Calculated properties

Magnesium substituting for gallium paired with silicon substituting for gallium in zinc-blende GaP (charge 0, Cs symmetry) was studied in HSE06 at r2SCAN's lattice, where its mean distance from Si to 4 P neighbours (for the defect's Si, 64-site cell, one k-point) equals 2.273 Å.